HgSb2 (P-3m1), (01-11) slab
functional: r2SCAN+rVV10
remark: perhaps lowered by a distortion
E_surf: 0.4 J m⁻²